## Mn4SiO4(TeO3)Br2 (P21/m)
r2SCAN+U+rVV10 shifted to the HSE06 gap results
onset of direct absorption at 1 per μm: 3.83 eV
calculated onset above band gap: 0.05 eV
onset of direct absorption at 10 per μm: 4.49 eV
direct absorption at 589 nm: 0.00 per μm
efficiency of an ideal solar cell 0.5 μm thick by direct absorption: 0.2 %

## Br<sub>6</sub>CaKU (P-31c, No. 163)
r2SCAN+U shifted to the HSE06 gap results
onset of direct absorption at 1 per μm: 3.27 eV
calculated onset above band gap: 0.01 eV
onset of direct absorption at 10 per μm: 3.57 eV
direct absorption at 589 nm: 0.00 per μm
efficiency of an ideal solar cell 0.5 μm thick by direct absorption: 2.2 %

## hexagonal CNa<sub>2</sub>O<sub>3</sub>
r2SCAN shifted to the HSE06 gap results
onset of direct absorption at 1 per μm: 6.93 eV
calculated onset above band gap: 1.80 eV
onset of direct absorption at 10 per μm: 7.85 eV
direct absorption at 589 nm: 0.00 per μm
efficiency of an ideal solar cell 0.5 μm thick by direct absorption: 0.0 %

## C<sub>3</sub>H<sub>6</sub>P<sub>2</sub>O<sub>3</sub> (Pmn2<sub>1</sub>, No. 31)
r2SCAN+rVV10 shifted to the HSE06 gap results
onset of direct absorption at 1 per μm: 6.17 eV
calculated onset above band gap: 0.09 eV
onset of direct absorption at 10 per μm: 6.32 eV
direct absorption at 589 nm: 0.00 per μm
efficiency of an ideal solar cell 0.5 μm thick by direct absorption: 0.0 %